Computed values

KHTeOF₄ in P2₁ by DFT (r2SCAN) → E_form -2.18 eV/atom
Na₄CeO₄ in C2/m by hybrid DFT (HSE06) → calculated smallest valence-to-conduction band separation at the same k-point 3.83 eV, calculated electronic band gap E_g with SOC included 3.76 eV
Na₃Pb₂US₆ in C2/m by r2SCAN shifted to the HSE06 gap → calculated blueshift of the absorption onset from the bandgap 0.17 eV, energy at which direct absorption first reaches 10 per micrometre 3.04 eV, α at 589 nm (direct transitions only) 0.00 per μm, ideal PCE at 0.5 μm absorber thickness (direct transitions only) 13.5 %
TiPtAl in P6₃/mmc by DFT (r2SCAN) → elastic stiffness C11 313 GPa, elastic stiffness C12 149 GPa, elastic stiffness C13 110 GPa, elastic stiffness C33 206 GPa, elastic stiffness C44 34.2 GPa
CaSnGe in P3m1, 119Sn Mössbauer spectrum by DFT (r2SCAN) → Sn isomer shift δ (vs. CaSnO₃ or SnO₂) 2.06 mm/s, electric quadrupole splitting at the tin nucleus 0.80 mm/s, V_zz(Sn) -9.69 ×10²¹ V/m², asymmetry parameter of the electric field gradient at Sn 0.00
CaPt₂Bi₂ in P2₁/m by r2SCAN+rVV10 → DOS at E_F 0.43 per eV per atom
Zr3N4 in Pnma by DFT (r2SCAN) → energy spacing of the two uppermost valence bands 0.17 eV
KBiPdCl₆ in P312 by r2SCAN+rVV10 → ΔE_hull 64 meV atom⁻¹, cohesive energy 3.02 eV/atom, mass per unit volume 3.57 g cm⁻³, ΔH_f (incl. SOC) -1.214 eV/atom
Zr2Nb2Rh in I4/mmm by DFT (r2SCAN) → real part of the dielectric function at 633 nm -6.2, ε″(633 nm) 27
Ta₂Nb₃ in Fmmm by DFT (r2SCAN) → plasma frequency 7.81 eV, root-mean-square Fermi velocity 5.62 ×10⁵ m/s, ρ_0λ product 4.87 ×10⁻¹⁶ Ω m², minimum plasma frequency 7.19 eV, plasma frequency along the direction where it is highest 8.72 eV, product of bulk resistivity and mean free path (ρ_0λ) along the optimal axis 3.82 ×10⁻¹⁶ Ω m²
Mg₆RuO₈ in Fm3̄m by DFT (r2SCAN) → pressure coefficient of the band gap dE_g/dP -6.0 meV/GPa, calculated volume deformation potential of the band gap a_V 0.87 eV, calculated dE_g^dir/d ln V 0.81 eV, logarithmic volume derivative of the magnetic moment 0.08, bulk modulus 146 GPa
Ba₃CuNb₂O₉ in C2/m by DFT (r2SCAN) → closest Nb–O contact distance 1.91 Å, closest Cu–O contact distance 1.95 Å, closest Ba–O contact distance 2.85 Å
Ca₃V₂O₇ in Cm by r2SCAN+U → hole band mass in a direction inclined at 44° to [001] 2.6 mₑ, hole mass 44° off the bc-plane normal 27 mₑ
Be₂Ge₂As₃P in C2 by DFT (r2SCAN) → G 61.3 GPa, elastic modulus 147 GPa, negative ratio of transverse to axial strain 0.20, mass per unit volume 4.54 g cm⁻³, bulk modulus 80.3 GPa, universal elastic anisotropy (A_U) 0.28
Li₂PbCdBr₆ in R3 by r2SCAN+rVV10 → closest Li–Br contact distance 2.64 Å, closest Cd–Br contact distance 2.74 Å, closest Pb–Br contact distance 2.97 Å
La₂PdAl₆Si₄ in R3̄m by DFT (r2SCAN) → absorptive part of the interband relative permittivity at 0.5 eV 19, absorptive part of the interband relative permittivity at 0.75 eV 23, absorptive part of the interband relative permittivity at 1 eV 23, absorptive part of the interband relative permittivity at 1.25 eV 16, absorptive part of the interband relative permittivity at 1.5 eV 15, absorptive part of the interband relative permittivity at 2 eV 21